Calculations on a P vacancy with added F near the interface of pseudomorphic In0.5Ga0.5As on InP(001) (2.3 Å into the InP from interface 1) with r²SCAN (remark: one site in one model; one charge is only metastable; the same calculation in HSE06 missed its lab check) yield a (+2/+1) charge transition level above the VBM of In₀.₅Ga₀.₅As of 0.28 eV. Calculations on an As dangling bond (backed by two Ga and one In) with added OH near the interface of Al2O3 on In0.5Ga0.5As(110) (distance into In₀.₅Ga₀.₅As from interface 1: 0.6 Å (upper (110) face of In₀.₅Ga₀.₅As, Al₂O₃ overlayer)) with HISS (remark: one site in one model; one charge is only metastable; a lower structure may be missing; the passivant also bonds to other atoms; the passivant doesn't stay bonded at the defect; the defect moves or rebonds away from this site; a nearby site is lower; a lower state of another sort isn't counted; its depth differs with its charge; the same calculation in HSE06 missed its lab check) yield a (0/-1) charge transition level above the VBM of In₀.₅Ga₀.₅As of -0.14 eV.